First-principles data

Formula; Space group; Theory; Result
La2PtIn; Cmcm; r2SCAN meta-GGA; "electrons per atom (filled shells, La 5d) 2.1; band centre from the Fermi level (filled shells, La 5d) -2.20 eV; electrons per atom (filled shells, La 4f) 0.2; band centre from the Fermi level (filled shells, La 4f) -2.09 eV; electrons per atom (filled shells, Pt 5d) 8.9; band centre from the Fermi level (filled shells, Pt 5d) -3.65 eV"
NiPdAs4; P21/c; r2SCAN meta-GGA; "electrons per atom (filled shells, As 4p) 3.4; band centre from the Fermi level (filled shells, As 4p) -3.45 eV"
Gd₂Si₂O₇ (gadolinium disilicate); P-1, #2; r2SCAN meta-GGA; "electrons per atom (filled shells, Gd 5d) 1.1; band centre from the valence band top (filled shells, Gd 5d) -3.10 eV; electrons per atom (filled shells, Gd 4f) 7.1; band centre from the valence band top (filled shells, Gd 4f) -2.47 eV; electrons per atom (filled shells, Si 3p) 0.9; band centre from the valence band top (filled shells, Si 3p) -4.27 eV"
NaLi₃Pa₄O₁₂; Im-3, #204; r2SCAN meta-GGA; "electrons per atom (filled shells, Pa 6d) 1.6; band centre from the valence band top (filled shells, Pa 6d) -2.76 eV; electrons per atom (filled shells, Pa 5f) 1.5; band centre from the valence band top (filled shells, Pa 5f) -1.45 eV; electrons per atom (filled shells, O 2p) 4.7; band centre from the valence band top (filled shells, O 2p) -1.72 eV"
Ba(BF₄)₂ (barium tetrafluoroborate); R-3m, #166; r2SCAN meta-GGA; "electrons per atom (filled shells, Ba 5p) 6.0; band centre from the valence band top (filled shells, Ba 5p) -8.47 eV; electrons per atom (filled shells, B 2p) 0.8; band centre from the valence band top (filled shells, B 2p) -4.14 eV; electrons per atom (filled shells, F 2p) 5.6; band centre from the valence band top (filled shells, F 2p) -1.92 eV"
Tl₂Te₃ (dithallium tritelluride); Cc, #9; r2SCAN+rVV10; "electrons per atom (filled shells, Tl 6s) 1.9; band centre from the valence band top (filled shells, Tl 6s) -5.13 eV; electrons per atom (filled shells, Tl 6p) 1.1; electrons per atom (filled shells, Te 5s) 1.8; band centre from the valence band top (filled shells, Te 5s) -10.96 eV; electrons per atom (filled shells, Te 5p) 4.1"
Cu₃(OH)₂F₄; P2₁/c, #14; r2SCAN+U; "electrons per atom (filled shells, F 2p) 5.7; band centre from the valence band top (filled shells, F 2p) -3.14 eV"
CaLaPdPt; Amm2; r2SCAN meta-GGA; "electrons per atom (filled shells, La 5d) 2.2; band centre from the Fermi level (filled shells, La 5d) -2.59 eV; electrons per atom (filled shells, La 4f) 0.2; band centre from the Fermi level (filled shells, La 4f) -2.48 eV; electrons per atom (filled shells, Pd 4d) 9.4; band centre from the Fermi level (filled shells, Pd 4d) -3.23 eV"